According to HSE06, a Se-on-O substitution (Se_O) in monoclinic HfO2 [#14] (on O bonded to 3 Hf at 2.08 Å on average, magnetization 1 μB per cell at charge +3 and 0 μB per cell at charge +2) (remark: it has rearranged away from the named sites; one charge is never the lowest (negative U); such energies were too low in their lab check) has a vertical emission energy if radiative (electron capture at charge +3) of 3.40 eV and a vertical photoionization energy (electron release from charge +2) of 5.56 eV.